Computed values

c-boron nitride, copper replacing boron by HSE06 (remark: less sure for a partly filled d or f shell; the host's gap may be too narrow; this method missed its lab check) -> (0/+) CTL above the VBM 0.76 eV, (0/+) CTL below the CBM 5.03 eV, (−/0) CTL above the VBM 1.87 eV, (−/0) CTL below the CBM 3.92 eV, (2−/−) CTL above the VBM 3.74 eV, (2−/−) CTL below the CBM 2.05 eV
SiH3(NiPr2) adsorbed on Si(100)-(2×1), with one F on each dimer atom, coverage 0.85 per nm², intact by r2SCAN+rVV10 (remark: at best metastable, as a reacted form is lower in r2SCAN+rVV10) -> surface preparation energy (distortion to the adsorption geometry) 0.04 eV, distortion energy of the adsorbate, E_dist,ads 0.03 eV, interaction energy of adsorbate and substrate frozen in their adsorbed geometries -0.63 eV, dispersion component of the adsorption energy from the nonlocal correlation functional -0.34 eV
pseudomorphic Co on TiN(111), θ_O = 1 ML on the sites of the next N plane by r2SCAN+rVV10 (remark: this method missed its lab check on wetting; an idealized termination; the reference is hcp Co, though this method puts fcc lower) -> energy change per atom on transferring metal from its unstrained bulk to monolayer 1 (negative when it wets) 1.88 eV, energy per atom to add ML 2, referenced to strain-free bulk metal 0.06 eV, energy per atom to add ML 3, referenced to strain-free bulk metal 0.46 eV, change in surface free energy from the first ML at 0 K, with the metal chemical potential set to the bulk metal 3.90 J m⁻²
H₂O on Ni/Si-terminated NiSi(111) by rev-vdW-DF2 (remark: this method missed its lab check) -> adsorbate binding energy (negative = attractive) -0.60 eV
Al atom inserted into amorphous HfSiO₄, charge +3, mean over cells by RPA on r2SCAN's orbitals (remark: not checked against measurements; a learned potential made the glass; from 1 of 3 cells) -> ΔE_m relative to r2SCAN for migration 10 Å from the lowest site 0.21 eV
gaseous GeFI3, name: fluorotriiodogermane by ωB97M-V without VV10//ωB97X-D3(BJ) (remark: not checked against measurements) -> mean static electronic polarisability 20.2 Å3
aqueous conversion of [Zn(C10H12N2O8)]²⁻ (distorted octahedral, singlet, ligand bound by 2 amine N and 4 carboxyl O) to [Zn(C10H12N2O8)(H2O)]²⁻ (octahedral, singlet, ligand bound by 2 amine N and 3 carboxyl O), balanced by liquid water; ligand, in any protonation state: ethylenediaminetetraacetate by LC-ωPBE-D3(BJ)/SMD//B3LYP-D4 with no outer waters (remark: not checked against measurements) -> standard Gibbs free energy change at 25 °C 20.5 kJ/mol
Al_5 on bare Ge(100)-p(2×2) with tilted (buckled) dimers, lowest form found, unreacted with the surface by r2SCAN+rVV10 (remark: this method missed its lab check; an atom lies within the surface; a much lower form may have been missed; rests on an intact structure that is metastable against reacting with the surface; the flat form isn't level) -> E_detach (one atom to an isolated adatom) 0.87 eV
orthorhombic hafnium(IV) oxide (HfO₂) in Pca2₁, Zr_Hf, in its lowest form at each charge by HSE06 (remark: the supercell may bias an open shell's anisotropy; not checked against measurements) -> (0/-1) charge transition level above the VBM at -1.5% hydrostatic volume change 5.732 eV, (0/-1) charge transition level above the VBM at +1.5% hydrostatic volume change 5.615 eV, ε(0/-1) − E_VBM at -2% biaxial (001) strain 5.744 eV, ε(0/-1) − E_VBM at +2% biaxial (001) strain 5.590 eV, thermodynamic transition level ε(0/-1) relative to the valence band maximum, uniaxial stress along [100] giving -1% strain 5.652 eV, thermodynamic transition level ε(0/-1) relative to the valence band maximum, uniaxial stress along [100] giving +1% strain 5.685 eV
trisilicon tetranitride (Si₃N₄), recoil event initiated on the nitrogen sublattice, β-Si3N4 structure, on a threefold axis, bonded to 3 Si, 182-atom cell at 0 K, kicked along [0.03 -0.27 0.24 1], 41° from pointing at a bonded neighbour, on a line that passes 0.9 Å from the N atom 2.7 Å ahead, one trajectory after a recoil of 17.2 eV by r2SCAN molecular dynamics -> PE at 27.54 fs, referenced to the perfect lattice 11.59 eV, PE at 38.78 fs, referenced to the perfect lattice 14.23 eV, PE at 59.83 fs, referenced to the perfect lattice 13.98 eV, PE at 87.72 fs, referenced to the perfect lattice 13.72 eV, PE at 129.83 fs, referenced to the perfect lattice 12.51 eV, PE at 195.26 fs, referenced to the perfect lattice 11.72 eV
4H-carborundum, C_Si–Hᵢ, 4H polytype, charge +1, Cs symmetry, local vibrational mode: the 3rd highest of 6 by r²SCAN (remark: may lie within the host's longitudinal optical band) -> KE(defect C)/KE(mode) 0.41, fraction of the mode's kinetic energy on one C atom 1.54 Å from the defect C atom 0.11, fraction of the mode's kinetic energy on one C atom 1.53 Å from the defect C (larger fraction of 2 such atoms) 0.08, fraction of the mode's kinetic energy on a C atom 1.53 Å from the defect C (smaller fraction of 2 such atoms) 0.07, KE(defect H)/KE(mode) 0.05, mode KE fraction on one C (1.09 Å from defect H) 0.04
adsorbed cyclic C(CCH₃)CHCHCHCH on the NiAl(110) surface exposing both Al and Ni by r2SCAN+rVV10//rev-vdW-DF2 (remark: the same calculation in rev-vdW-DF2 missed its lab check) -> E_form using CH₄ gas and H₂ gas as references 8.63 eV